{"formula": "MoSi2-type Al2Os", "xc": "SevenNet-l3i5 (machine-learned potential)", "average volume per atom [A^3/atom]": 14.1}
{"formula": "half-Heusler TiCoSb", "sg": "F-43m", "case": "at 8 GPa", "xc": "PET-OMAD-S (machine-learned potential)", "average volume per atom [A^3/atom]": 15.6}